{"formula": "rutile (titanium(IV) oxide)", "case": "nickel on the titanium site, charge -2, spin 1, about D2h symmetry, nucleus: Ti with 6 O at 1.87 to 2.00 Å, 3.54 Å from the atom with the most spin, mean of 4 alike", "xc": "HSE06", "∫(ρ↑ − ρ↓) dV over the atom's Voronoi cell [electrons]": 0.009, "integrated d spin density inside the atomic PAW sphere [electrons]": 0.009}
{"formula": "pristine (111) facet of Ir", "case": "ordered monolayer of the phosphonic acid C18H39O3P (R-PO(OH)2 → RPO3* + H2, R = octadecyl), coverage 4.49 molecules nm⁻², 2 per surface cell", "xc": "rev-vdW-DF2", "remark": "not checked against measurements; a thicker slab probably binds a little more strongly", "reaction energy per molecule relative to the uncoated surface and gas-phase molecules (negative = favorable) [eV]": -2.38, "ΔE_rxn per unit area (vs uncoated surface + gas, negative if exothermic) [eV/nm²]": -10.7}
{"formula": "(101)-oriented alpha-cristobalite SiO2 with a silanol number of 4.9 OH/nm2 (all single silanols)", "case": "reaction O-H* + GeCl4 + MeNH2 → O-GeCl3* + MeNH2·HCl (first ligand exchange), simulation cell of area 1.63 nm²", "xc": "r2SCAN+rVV10", "E_HOMO (slab, vs. vacuum, before reaction) [eV]": -8.31, "E_LUMO of the slab vs. vacuum (before the step) [eV]": -1.60, "top of the slab's occupied states referenced to vacuum after the step once any gaseous product has left [eV]": -8.01, "lowest unoccupied energy level of the product slab with respect to vacuum, without any gaseous by-product [eV]": -3.17}
{"formula": "acetic acid adsorbed on bare tetragonal SrTiO3(001), SrO-ended", "case": "molecular adsorption, coverage 0.83 nm⁻²", "xc": "ωB97M-V//r2SCAN+rVV10", "remark": "the real surface's reconstruction is left out; at best metastable, as a reacted form is lower in r2SCAN+rVV10", "adsorption energy (negative if bound) [eV]": -1.93}
{"formula": "a-Al2O3/a-SiO2 stack", "case": "O atom (bonded to 3 Al at 1.75 to 1.82 Å; 3.5 Å from the defect's centre; 3.4 Å into the amorphous Al2O3 from the interface) at an O vacancy with added 2 H (charge +2; 0.4 Å into the amorphous Al2O3 from the interface) in a stack", "xc": "r2SCAN ΔSCF on HSE06 geometries", "remark": "atoms' shifts narrowly missed their lab check; one small model of the interface; includes a wider rearrangement of the stack", "change in the same atom's O 1s binding energy on introducing the defect [eV]": 1.96}
{"formula": "the gas-phase dissociative electron attachment e⁻ + SeH(NHtBu) → Se(NHtBu)⁻ + H", "xc": "r2SCAN-D4//ωB97X-D3(BJ)", "remark": "not checked against measurements", "Eth (thermochemical, 0 K) [eV]": 1.33}
{"formula": "w-aluminium nitride", "case": "aluminum-site vacancy next to magnesium on the aluminum site, total magnetization (μB): 2 for q = -2, 1 for q = -3", "xc": "DD-r2SCAN", "remark": "the pair isn't bound at some charges; such values missed their lab check", "Franck–Condon shift dFC in charge state -2, from the geometry of charge state -3 [eV]": 0.80, "electron–phonon coupling strength (Huang–Rhys factor) in charge state -2, from the geometry of charge state -3": 12, "effective phonon energy ħΩ in charge state -2, along the -2/-3 configuration coordinate [meV]": 58, "Franck–Condon shift dFC in charge state -3, from the geometry of charge state -2 [eV]": 0.86, "electron–phonon coupling strength (Huang–Rhys factor) in charge state -3, from the geometry of charge state -2": 12, "effective phonon energy ħΩ in charge state -3, along the -2/-3 configuration coordinate [meV]": 62}
{"formula": "diamond cubic Si", "sg": "Fd-3m", "case": "N on Si's site next to interstitial Ni, net spin 1 μB at charge 0 and 0 μB at charge -1", "xc": "DD-r2SCAN + one-dimensional multiphonon theory with HSE06 coupling", "remark": "from an extrapolated curve; other routes probably dominate; such values missed their lab check badly, and real capture can be far faster", "direct multiphonon-emission cross section for conduction-band electron capture at 300 K, q = 0 [cm²]": 3e-22, "hole trapping cross-section at 300 K, direct multiphonon mechanism, trap charge -1 before capture [cm²]": 5.4e-17}
{"formula": "monoclinic ZrO2", "sg": "P21/c", "case": "vanadium (V, which isn't a vacancy) on Zr's site, charge 0, spin 1/2, about C1 symmetry, nucleus: V with 6 O at 1.76 to 2.35 Å, part of the defect and with the most spin", "xc": "HSE06", "remark": "transition-metal guests' couplings missed their lab check; the orbital term is left out, and may be large", "smallest-magnitude principal value of the ⁵¹V hyperfine tensor [MHz]": 28.1, "middle ⁵¹V HFC tensor eigenvalue (sorted by absolute value) [MHz]": -61.6, "⁵¹V HFC tensor eigenvalue with the largest absolute value [MHz]": -345, "⁵¹V isotropic HFCC (core polarisation only) [MHz]": -254}
{"formula": "RuAl(110) at a terrace Cl density of 4.0 per nm²", "case": "etch step *RuCl + *Cl → RuCl2(g) (the Ru is an adatom, and takes Cl from the terrace), cell area 1.00 nm²", "xc": "RPBE//r2SCAN+rVV10", "remark": "not checked against measurements; its electronic state is in doubt; r2SCAN+rVV10's magnetism here may be an artefact", "E(adsorbed product, lowest form found) − E(reactant state) [eV]": 0.39}
{"formula": "Fe solute at the Σ5(310)[001] STGB in fcc Cu", "case": "1 solute atom per 0.81 nm²", "xc": "r2SCAN", "remark": "this method missed its lab check", "min E_seg vs. substitutional solute in bulk Cu (E_seg < 0: segregation favored) [eV]": -0.27}
{"formula": "amorphous solid Mo36Si54C10", "case": "liquid-quenched, without atomic vibrations", "xc": "r2SCAN + Kubo-Greenwood on PBEsol geometries", "remark": "this method missed its lab check on glasses; glasses richer in Si come out far too low; some light atoms bonded to each other; a learned potential made the glass", "zero-temperature resistivity [uOhm cm]": 300}
{"formula": "HCHO* → CH2* + O* on Ru(0001) precovered with 5.9 Cl/nm²", "case": "A = 1.02 nm²", "xc": "rev-vdW-DF2", "remark": "this method missed its lab check on clean surfaces' barriers; any barrier to entering the layer is left out", "ETS relative to the gas-phase reactant [eV]": 0.11}
{"formula": "the aqueous reaction H3PO4 + Zr(OH)(OSiH3)3 → Zr(OH)(OSiH3)2(OP(O)(OH)2) + SiH3(OH)", "case": "undissociated molecules at 1 mol/L in pure water, no explicit solvent", "xc": "r2SCAN-D4/SMD//B3LYP-D4", "remark": "checked against only a few measurements", "reaction free energy at 25 °C [kJ mol⁻¹]": -0.1}
{"formula": "F grain-boundary diffusion in the Σ = 11 (113)[1-10] symmetric tilt GB of FCC Rh", "xc": "r2SCAN", "remark": "this method missed its lab check", "Em of the F–vacancy complex on Rh sites, ∥ [1-10] [eV]": 1.41, "Em of the F–vacancy complex on Rh sites, ∥ [33-2] [eV]": 1.95, "interstitial F Em ∥ [1-10] [eV]": 0.31, "interstitial F Em ∥ [33-2] [eV]": 0.93}
{"formula": "pristine cobalt (0001) substrate", "case": "C atom (bonded to H, 2 C and Mo; C-C 1.45 to 1.46 Å, C-Mo 2.23 Å) of intact adsorbed Mo(C6H6)2, surface coverage 1.19 nm⁻²", "xc": "r2SCAN ΔSCF on r2SCAN+rVV10 geometries", "remark": "its lab check passed, but had no case like this; partly dissociated, with a bond stretched by over 18%", "BE(C 1s) relative to the Fermi edge with single-line experimental calibration [eV]": 283.75}